Computed values

PBEsol+D3(BJ) predicts that Bi substituting for S (site 7 of 8) in ZnS (P3m1) (1 in 24) (remark: doubtful: the moment doesn't fit the electron count, so bands are partly filled on this k-mesh) has a total magnetization of the cell of 0.750 μ_B and a maximum spin magnetic moment on a single atom of 0.343 μ_B. PET-OMat-S+D3(BJ) (machine-learned potential) gives the Ge_P defect (6-fold site) in CsRbAuP (Amm2, orthorhombic) (site fraction 1/8) an energy of substitution of 1.2 eV. SevenNet-0 (machine-learned potential) gives a (11-20)-oriented YNi4ZnSn2 surface (R-3m, rhombohedral) (4.2 Å thin film) an E_surf of 1.0 J m⁻². r2SCAN meta-GGA predicts that the P_i^{×} defect in CaPt3P (I4mm, tetragonal) (25-atom host supercell, chemical potentials taken from the elemental phases) (remark: doubtful: the cell, or its vacuum, may be too small for this result) has a formation enthalpy of 2.0 eV. r2SCAN meta-GGA gives the Vac_Ru^{×} defect in Y2RuCoSi2 (P-4m2, tetragonal) (simulation box of 24 atoms) a DOS near E_F (about ±0.4 eV) of 0.577 states/eV per atom. r2SCAN meta-GGA predicts that a (1 0 1)-oriented TiNbGe surface (P4/nmm, tetragonal) (9.7 Å thin film) has a DOS near E_F (about ±0.2 eV) of 0.903 states/eV per atom. r2SCAN meta-GGA gives the Au_Ir defect in Y5Ir3 (P6_3/mcm, hexagonal) (site fraction 1/12) an a of 8.334 Å, a c-axis lattice parameter of 6.250 Å, an average of the 11 shortest interatomic distances from the doping site of 3.207 Å and a change in cell volume per atom of 0.830 %. r2SCAN meta-GGA predicts that Ni substituting for Ag (site 3 of 5) in Ag5In3 (P3m1) (1 in 20) has an a of 3.110 Å, a c-axis lattice parameter of 19.00 Å, an average of the 12 shortest interatomic distances from the doping site of 2.913 Å and a change in cell volume per atom of -0.768 %. r2SCAN meta-GGA predicts that Ni5Pd3B4 (Cm, monoclinic) has a calculated band gap of 0.0 eV. rev-vdW-DF2 gives ZrSn2Se3Te3 (Cm) a DOS near E_F (about ±0.4 eV) of 0.321 states/eV per atom. r2SCAN meta-GGA gives the Ge_Ga defect (site 1 of 3) in FeGa (R-3m, rhombohedral) (site fraction 1/13) a DOS near E_F (about ±0.4 eV) of 0.475 states/eV per atom, a spin polarization ratio near the Fermi energy of -56.33 %, a total magnetization of the cell of 29.22 μ_B and a maximum spin magnetic moment on a single atom of 2.555 μ_B. SCAN+rVV10 gives the Ga_Fe defect in Hf3FeN (Cmcm, orthorhombic) (site fraction 1/6) a DOS near E_F (about ±0.4 eV) of 0.573 states/eV per atom. WC gives a (0 0 1)-oriented Ni5SnAs2 surface (Immm, orthorhombic) (5.6 Å thin film) (remark: doubtful: it includes the strain energy of another functional's geometry) an E_surf of 1.5 J m⁻². DFT-LDA predicts that Ca2GeO4 (calcium orthogermanate) (Fddd, orthorhombic) has a calculated band gap of 3.7 eV. HSE06 hybrid DFT predicts that a (1 0 0)-oriented Ta3Mo surface (P4/nmm, tetragonal) (9.7 Å thin film) (remark: doubtful: it includes the strain energy of another functional's geometry) has an E_surf of 3.1 J m⁻². DFT (PBEsol) gives LaNiGe (P6_3/mmc, hexagonal) (remark: without LO-TO splitting) a top zone-centre optical mode of 242 cm^-1. HSE06 hybrid DFT gives Zn5CdS5Se (P2, monoclinic) a mean separation ⟨d⟩ between zinc and its 4 closest neighbors of 2.380 Å and a mean separation ⟨d⟩ between cadmium and its 4 closest neighbors of 2.521 Å. SevenNet-l3i5 (machine-learned potential) predicts that CoAu5 (P4/mmm) has a single-crystal elastic constant C44 of 23.37 GPa, a Hill-averaged Poisson ratio of 0.445, a v_L (polycrystal) of 3.287 km/s, a speed of sound (shear waves, polycrystal) of 1.034 km/s and a Θ_D (elastic) of 136.9 K. PBEsol+SOC predicts that LaPuBr6 (P-3, trigonal) has a maximum spin magnetic moment on a single atom of 4.656 μ_B and a magnitude of the largest atomic orbital magnetic moment of 3.485 μ_B. HSE06 hybrid DFT predicts that the Vac_Ag^{×} defect (site 3 of 3) in Ag2SnSe3 (Fdd2, orthorhombic) (24-atom host supercell, chemical potentials taken from the elemental phases) (remark: doubtful: it includes the strain energy of another functional's geometry) has a formation enthalpy of 0.9 eV. r2SCAN meta-GGA predicts that a (0001)-oriented La2Pd6Al surface (R-3m, rhombohedral) (11.6 Å thin film) has an average distance from each atom to its closest neighbor of 2.583 Å, a vertical distance between the film's topmost and bottommost nuclei of 9.298 Å and a minimum atomic pair distance r_min of 2.456 Å. r2SCAN-L predicts that the Te_W defect in WAs2 (tungsten diarsenide) (C2/m, monoclinic) (site fraction 1/12) has a DOS near E_F (about ±0.4 eV) of 0.399 states/eV per atom. HSE12 gives Ag6Cu (R-3, rhombohedral) a DOS near E_F (about ±0.2 eV) of 0.214 states/eV per atom. r2SCAN+D3(BJ) gives the Au_Ag defect in AgC4N3 (silver tricyanomethanide) (Ima2, orthorhombic) (site fraction 1/6) an a of 7.790 Å, a unit-cell parameter b of 9.659 Å, a c-axis lattice parameter of 6.424 Å and a change in cell volume per atom of 0.782 %.